Simulation summary

Crystal & Case & Theory & Remark & Result \\
\hline
CH4 adsorbed on Si-terminated hexagonal MoSi2(10-11) & - & rev-vdW-DF2 & - & zero-point energy change on adsorption 0.02 eV; net Bader charge on the adsorbate -0.02 e; work function change on adsorption (one adsorbate per 1.07 nm²) -0.04 eV; highest harmonic wavenumber of the adsorbate 3053 cm-1 \\
amorphous Ga2O3 & Ga atom (bonded to 5 O; to 6 O without the defect; 2.24 Å from the defect) at an O vacancy holding two H (charge 0; as two H on metals; the missing O was bonded to 4 Ga; nearest metals Ga at 1.8 Å, Ga at 2.1 Å, Ga at 2.2 Å, Ga at 2.3 Å and Ga at 3.2 Å) & LAK on r2SCAN geometries & such values missed their lab check; a learned potential made the glass & quadrupole coupling C_Q of ⁷¹Ga -20.0 MHz \\
α-cristobalite SiO2(101) slab terminated by 4.9 single Si–OH groups per nm² of surface & etch step (*O)2GeF2 + HCl(g) → (*O)GeClF2 + *OH (HCl breaking the Ge-O back bond; once the site has reacted with 1 HF; Ge in place of the reacting Si atom), 1.63 nm² surface cell & r2SCAN+rVV10 & - & highest occupied level of the slab (before the step, relative to vacuum) -8.33 eV; lowest unoccupied level of the slab (before the step, relative to vacuum) -2.11 eV; change in the cell's outward dipole (with the products adsorbed, from the surface before the step) 0.34 e Å \\
C54 TiSi2(001) roughened by 0.75 monolayer of its own atoms on random lattice sites & mean of 2 samples, 157 Å² surface cell, with a the shortest axis and c the longest & PBEsol + Boltzmann transport & the same calculation in r2SCAN missed its lab check on pure metals; the bare face reconstructs in this cell & diffuseness 1 - p of electron scattering (share of drift momentum lost, 0 if specular) 0.802; added resistivity times thickness per surface of a thick film (averaged over current directions) 13.24 μΩ cm nm; added resistivity times thickness per surface of a thick film (current along [100]) 15.11 μΩ cm nm; added resistivity times thickness per surface of a thick film (current along [010]) 11.35 μΩ cm nm \\